Crystal; Symmetry; Method; Remark; Bulk modulus [GPa]
trigonal BeCdHgS₃; P3m1, No. 156; MACE-MPA-0 (machine-learned potential); -; 58
CaMgAuSi2; I-4m2; GGA-PBEsol; -; 80
orthorhombic Cu₂CdZrTe₄; Aem2, No. 39; PET-MAD-S 1.6 (machine-learned potential); doubtful: the cell is unstable against strain in DFT; 47
tetragonal NiCu₇; I4/mmm, No. 139; EAM (force field); -; 136
hexagonal LuTiZr₆; P6̄m2, No. 187; MACE-MPA-0 (machine-learned potential); -; 86
orthorhombic WRuCoAl; Pmmm, No. 47; DFT-LDA; -; 262
orthorhombic lithium nitridoferrate(II); Immm, No. 71; PET-OMat-S (machine-learned potential); -; 47
tetragonal NdCu₂BiO₂Se₂; P4mm, No. 99; MACE-MPA-0 (machine-learned potential); -; 78
tetragonal Ga₂SiSe; I4̄2d, No. 122; PBEsol+D3; -; 67
NbMnNi2; I4/mmm; MACE-MPA-0 (machine-learned potential); -; 157
orthorhombic MnGeSb₂O₈; Cmmm, No. 65; GGA-PBEsol; not the ground state; 189
trigonal LiCrTe₂; P3̄m1, No. 164; WC; -; 44